First-principles data

| Crystal | Symmetry | System | Theory | Remark | Result |
|---|---|---|---|---|---|
| Ti3CrN4 | C2/m, #12 | (010) facet, 7.4 Å thin film | optB88-vdW | - | work function 3.50 eV |
| hexagonal InGaO3 | P63/mmc | (10-10) surface, 11.5 Å film | HSE06@PBE | - | ionization potential 7.28 eV |
| PdNiSi2 | P21/m, #11 | (010) facet, 6.8 Å thin film | DFT-PBEsol | - | work function 4.72 eV |
| WN2 | Fd-3m | O substituting for N, 1 in 16 | DFT-PBEsol | doubtful | net spin moment of the cell 0.011 μB; largest spin moment on one atom 0.001 μB |
| WTi3O8 | Cmmm, #65 | V_O⁰ (site 2 of 3), supercell of 24 atoms | DFT (LDA) | doubtful | density of states within about 0.4 eV of the Fermi level 0.500 states/eV per atom |
| Cd3Se2Te | Cmc21, #36 | V_Te⁰, 36-atom supercell, referenced to the pure elements | PET-OMAD-S (machine-learned potential) | - | formation energy 2.50 eV |
| L11 NiCu | R-3m, #166 | (10-10) facet, 5.0 Å thin film | DFT-PBEsol | - | work function 4.85 eV |
| Hf3TaNb2N6 | P3m1, #156 | S_N (site 1 of 6), S doping level: 16.7% | r²SCAN+D3(BJ)-ATM | - | density of states within about 0.4 eV of the Fermi level 0.311 states/eV per atom |